DFT results

[DFT-r2SCAN] LaTa₂N₄ (space group Cmcm, orthorhombic): electronic density of states near the Fermi level (within about 0.4 eV) = 0.164 states/eV per atom
[DFT-HSE06] TiRh₂Sn (space group Immm, orthorhombic): electronic density of states near the Fermi level (within about 0.4 eV) = 0.239 states/eV per atom
[TM] Hf2ZrTiN4 (space group P3m1), S substituting for N (next to 6 Hf), 1 in 16: electronic density of states near the Fermi level (within about 0.4 eV) = 0.310 states/eV per atom
[DFT-HSE06] Ba₂AgIn₃Sn₄ (space group C222, orthorhombic), Al_Sn (site 1 of 3), 1 of 12 replaced: electronic density of states near the Fermi level (within about 0.4 eV) = 0.281 states/eV per atom
[DFT (LDA)] PtAl3 (space group Pnma): electronic density of states near the Fermi level (within about 0.4 eV) = 0.242 states/eV per atom
[DFT-HSE06] La₃AlN (space group R3̄m, rhombohedral): electronic density of states near the Fermi level (within about 0.4 eV) = 0.390 states/eV per atom
[DFT-r2SCAN] W2Ru3Ir3 (space group P-6m2), Ta substituting for W (site 1 of 2), 1 in 6: electronic density of states near the Fermi level (within about 0.4 eV) = 0.587 states/eV per atom
[DFT-PBEsol] ordered Mn₃Al₀.₅Ga₀.₅ (space group P4/mmm, tetragonal): electronic density of states near the Fermi level (within about 0.4 eV) = 1.366 states/eV per atom, near-E_F spin polarization = 16.34 %, maximum spin magnetic moment on a single atom = 1.010 μB, MCA energy (positive for easy-axis anisotropy) = -0.069 meV per atom, magneto-crystalline anisotropy energy (MAE) per volume (positive values favour an easy axis) = -0.974 MJ/m³, orbital magnetic moment of the most magnetic element = 0.005 μB
[DFT-r2SCAN] Ni₈ZnHg₅Ge₂ (space group Amm2, orthorhombic): electronic density of states near the Fermi level (within about 0.4 eV) = 0.605 states/eV per atom
[r2SCAN+SOC] K₄W₂OCl₁₀ (space group Fmmm, orthorhombic): electronic density of states near the Fermi level (within about 0.4 eV) = 0.518 states/eV per atom
[DFT-PBEsol] Ti6NbBi (space group Amm2), neutral Ti vacancy (site 2 of 4), 32-atom cell: electronic density of states near the Fermi level (within about 0.4 eV) = 1.221 states/eV per atom
[DFT-r2SCAN] Ti₇BiGa₄N₄ (space group P3̄m1, trigonal), well-separated dopants: electronic density of states near the Fermi level (within about 0.4 eV) = 0.449 states/eV per atom, defect–defect interaction energy (negative if attractive) = 0.071 eV
[DFT-r2SCAN] SrIr2As2 (space group I4/mmm), Al substituting for As, 1 in 10: electronic density of states near the Fermi level (within about 0.4 eV) = 0.385 states/eV per atom
[TPSS] La₄B₂O₂N₃ (space group Cm, monoclinic): electronic density of states near the Fermi level (within about 0.4 eV) = 0.284 states/eV per atom
[r2SCAN-L] W₂SiN (space group P2, monoclinic): electronic density of states near the Fermi level (within about 0.4 eV) = 0.405 states/eV per atom
[DFT-r2SCAN] BaCaMg (space group C2/m): electronic density of states near the Fermi level (within about 0.4 eV) = 1.171 states/eV per atom
[DFT (LDA)] Ni5Ge3 (space group P63/mcm): electronic density of states near the Fermi level (within about 0.4 eV) = 0.427 states/eV per atom
[GAM] Fe₆CrMo₂Mn₃ (space group Immm, orthorhombic) (remark: doubtful): electronic density of states near the Fermi level (within about 0.4 eV) = 0.950 states/eV per atom, near-E_F spin polarization = 10.17 %, maximum spin magnetic moment on a single atom = 2.843 μB
[DFT-r2SCAN] Sc₅Ir₆Sn (space group C2/m, monoclinic), Ir_Sc[0] (site 2 of 3), 24-atom supercell: electronic density of states near the Fermi level (within about 0.4 eV) = 0.424 states/eV per atom
[DFT-PBEsol] W₂C (space group Pbcn, orthorhombic): electronic density of states near the Fermi level (within about 0.4 eV) = 0.476 states/eV per atom
[BEEF-vdW] Fe₂Co₂Pd₃Ni (space group P2/m, monoclinic), Zn_Pd (next to 4 Co, 4 Fe and 4 Pd), 1 of 12 replaced: electronic density of states near the Fermi level (within about 0.4 eV) = 0.913 states/eV per atom, near-E_F spin polarization = -69.39 %, total spin moment per cell = 42.94 μB, maximum spin magnetic moment on a single atom = 2.878 μB
[r2SCAN+rVV10] B2 CoAl (space group Pm-3m), Hf substituting for Al, 3.7% Hf: electronic density of states near the Fermi level (within about 0.4 eV) = 0.483 states/eV per atom
[DFT-r2SCAN] Ni₆TiGe₄ (space group P6̄m2, hexagonal): electronic density of states near the Fermi level (within about 0.4 eV) = 0.562 states/eV per atom
[TM] 1T-TaS2 (space group P-3m1), Na substituting for Ta, 11.1% Na: electronic density of states near the Fermi level (within about 0.4 eV) = 0.360 states/eV per atom